- S diffusing outward at the Cu(100) surface, 1.7 S per nm², outward diffusion, most stable site at 2.15–4.3 Å depth to most stable site on the surface: r2SCAN+rVV10 + harmonic transition-state theory on rescaled rev-vdW-DF2 geometries and vibrations (remark: not checked against measurements; the saddle leads to a state with a displaced host atom) log10 of the rate coefficient in 1/s at 200 °C 11.6, log10 of the rate coefficient in 1/s at 300 °C 11.8, log10 of the rate coefficient in 1/s at 400 °C 12.0
- in-diffusion of O at Si/Ti-terminated C54-TiSi2(131), axes a < b < c, the most weakly bound atom of an adsorbed layer of 5.4 O atoms/nm² (4 per cell), with the others left on the surface, from its most stable site up to 2.15 Å deep to that 2.15 to 4.3 Å deep: r2SCAN+rVV10 + harmonic transition-state theory on rescaled rev-vdW-DF2 geometries and vibrations (remark: not checked against measurements; metastable, as a structure with another adatom moved lies lower) log10 of the rate coefficient in 1/s at 200 °C 3.3, log10 of the rate coefficient in 1/s at 300 °C 5.0, log10 of the rate coefficient in 1/s at 400 °C 6.1